According to r²SCAN, the NbWO5 (10-1) surface (C2/c, monoclinic) has a surface energy σ of 0.7 J/m².
According to r²SCAN, the Rh2Cd2B (010) surface (Cmcm, orthorhombic) has a surface energy σ of 0.9 J/m².